Compound  Space group  Case  Functional  Remark  Result
W(110)-(2×1) with 0.5 ML of O in threefold hollow sites  -  surface W atom (bonded to O and 10 W, and to O of the adsorbate; 1.2 Å below the adsorbate-free surface's top heavy atom) beside the adsorbed product of the step MeOH → OMe* + H* (MeOH dissociates at a bond to H), coverage 0.88 × 10¹⁴ cm⁻²  PBEsol ΔSCF on r2SCAN+rVV10 geometries  its lab check passed, but had no case like this; the product may have lower forms  W 4f7/2 core-level binding energy (CLBE, Fermi-level reference, aligned to one measured peak) 31.70 eV; W 4f7/2 relative binding energy (substrate line set to zero) 0.31 eV
am-Ga$_{2}$O$_{3}$  -  O atom (bonded to 3 Ga; 3.17 Å from the defect) at an O vacancy (charge 0; the missing O was bonded to 3 Ga; nearest metals Ga at 1.4 Å, Ga at 1.7 Å, Ga at 2.5 Å, Ga at 3.3 Å and Ga at 3.4 Å)  DFT (r2SCAN)  such values missed their lab check; a learned potential made the glass  ¹⁷O quadrupolar coupling constant C_Q 5.62 MHz; electric field gradient asymmetry parameter 0.51
Si  -  N$_{Si}$–Se$_{Si}$ complex, ground-state configuration in each charge state  hybrid DFT (HSE06)  -  defect level E(+1/0) − E$_{v}$, hydrostatic strain with ΔV/V₀ = -1.5% 1.046 eV; defect level E(+1/0) − E$_{v}$, hydrostatic strain with ΔV/V₀ = +1.5% 1.077 eV; CTL (+1/0) from the valence band edge at -1% strain, [110] uniaxial loading, most favourable orientation 0.990 eV; CTL (+1/0) from the valence band edge at +1% strain, [110] uniaxial loading, most favourable orientation 1.046 eV
Si0.5Ge0.5(100)-(2×1), with one H on each dimer atom  -  F atom (in F3S; bonded to S; F-S 1.75 Å; one of 2 alike) of reacted SF4 (split into F3S (on Ge) and F (on Si)), coverage 0.82 per nm²  r2SCAN+rVV10  one random arrangement of the alloy; other products may be lower  height z (z = 0 at the top heavy atom of the adsorbate-free surface) 2.0 Å
sapphire (Al$_{2}$O$_{3}$)  -  Ca$_{Al}$–Zr$_{Al}$ complex, charge +1, spin 1/2, about C1 symmetry, nucleus: Al with 6 O at 1.85 to 1.98 Å, 1.87 Å from the atom with the most spin  DD-PBE0 on HSE06 geometries  the isotropic part lacks core polarization  isotropic hyperfine parameter a for ²⁷Al -12.1 MHz; b(²⁷Al) = (A$_{∥}$ − A$_{iso}$)/2 0.75 MHz
W2C  P-31m  V migration by the vacancy mechanism, on W's site, paired with a vacancy of W  RPBE on r2SCAN geometries  not checked against measurements  solute–vacancy binding energy (positive = attractive) -0.02 eV
gas-phase silylation MoHCp(CO)3 + Si2H6 → Mo(SiH3)Cp(CO)3 + SiH4  -  -  transition-state theory with Eckart tunneling on PW6B95-D3(BJ)//ωB97X-D3(BJ)  not checked against measurements  base-10 logarithm of the limiting high-pressure rate constant k$_{∞}$ in cm³ molecule⁻¹ s⁻¹ at 100 °C -49.9; base-10 logarithm of the limiting high-pressure rate constant k$_{∞}$ in cm³ molecule⁻¹ s⁻¹ at 200 °C -42.5; base-10 logarithm of the limiting high-pressure rate constant k$_{∞}$ in cm³ molecule⁻¹ s⁻¹ at 300 °C -37.7; base-10 logarithm of the limiting high-pressure rate constant k$_{∞}$ in cm³ molecule⁻¹ s⁻¹ at 400 °C -34.2
Nb$_{2}$O$_{5}$ in non-crystalline form  -  reaction Nb-O + H2 → Nb-H + H-O of one molecule with one Nb-O bond, scission of a representative 2 Å bond, with 6 O around the attacked niobium and 2 Nb subtending 163° at the leaving oxygen  r2SCAN+rVV10  this method missed its lab check on reaction energies; a learned potential made the glass; other bonds change too; the search is unsure in glasses with a metal; reducing the cations instead may be far more favourable; the attacked bond doesn't fully break  reaction energy ΔE referenced to the isolated molecule and the bare glass, negative if favorable 1.15 eV